Calculated properties

- Ga4GeSb2Se in I-42m, tetragonal: Boltzmann equation in r2SCAN+rVV10 proportion of κL due to wave-like phonon tunnelling at 300 K (Boltzmann equation, r2SCAN) 1.18 %, r2SCAN Boltzmann-transport lattice thermal conductivity anisotropy (highest/lowest direction) at 300 K 1.07, minimum principal component of κph(300 K) from the BTE at the r²SCAN level 9.41 W m-1 K-1, average relative linewidth ⟨Γ/ω⟩ at 300 K from the r2SCAN phonon Boltzmann equation 0.87 %, average lattice thermal conductivity at 300 K from the Boltzmann transport equation with r2SCAN 9.86 W m-1 K-1
- cubic BaZrO3 in Pm-3m, cubic: phonons at Γ and the response to a field (r2SCAN) DC dielectric constant specified in the AMSET settings 54.3, effective polar phonon energy 67 meV
- TlBa2RuO6 in C2/m, monoclinic: DFT (r2SCAN) heat of formation -1.92 eV atom⁻¹
- wolframite-type GaTaO4: r2SCAN+U shear modulus G 95 GPa, Young's modulus 250 GPa